{"compound": "Li-Pd compound Li13Pd3", "space_group": "#83", "method": "DFT-r2SCAN", "net magnetic moment [μB per atom]": 0.0}
{"compound": "Zn4AsPI2", "space_group": "I-4", "method": "HSEsol", "computed band gap [eV]": 2.5}
{"compound": "Gd2PtAs2", "space_group": "P63/mmc", "method": "DFT-r2SCAN", "volume [Å³ per atom]": 23}
{"compound": "AlSiCN", "space_group": "#156", "method": "DFT-r2SCAN", "formation energy [eV per atom]": -0.9}
{"compound": "lutetium aluminum oxide Lu3AlO6", "space_group": "#36", "method": "DFT-PBE", "net magnetic moment [μB per atom]": 0.0}
{"compound": "Na2CsH2F", "space_group": "#71", "method": "DFT-HSE06", "volume [Å³ per atom]": 19}
{"compound": "beryllium manganese oxide BeMnO2", "space_group": "#115", "system": "compare: mixture", "method": "DFT-PBEsol", "band gap in PBEsol [eV]": 1.53}
{"compound": "barium magnesium antimonide BaMg5Sb4", "space_group": "#119", "method": "HSEsol", "computed least direct gap [eV]": 1.15, "computed band gap with spin-orbit coupling [eV]": 0.98, "density [g/cm³]": 4.20, "energy above competing phases [meV/atom]": 36}
{"compound": "lithium chromium oxide LiCr3O8", "space_group": "#12", "method": "r2SCAN+U", "density [g/cm³]": 3.44, "energy above competing phases [meV/atom]": -14}
{"compound": "RbNa2I3", "space_group": "P-3m1", "method": "DFT-PBE", "shear modulus [GPa]": 6.6, "Young's modulus [GPa]": 17}
{"compound": "Ti-Cu-Be compound TiCuBe12", "space_group": "#226", "method": "r2SCAN+rVV10", "computed band gap [eV]": 0.0}
{"compound": "CrMn2BrCl5", "space_group": "#31", "method": "r2SCAN+U", "net magnetic moment [μB per atom]": 0.0}